{"formula": "V_Si near the SiO2/4H-SiC(11-20) interface", "case": "in 4H-SiC at 0.7 Å from interface 2, a (3C, 1O)-coordinated site", "xc": "HSE06", "remark": "one site in one model; the defect moves or rebonds away from this site; its rebonding leaves an atom further out short of a bond; a broken-symmetry spin state", "smallest C-C interatomic distance across the vacant site (charge state 0) [Å]": 1.63, "largest Hirshfeld atomic magnetic moment, on C, in charge state 0 [μ_B]": 0.62}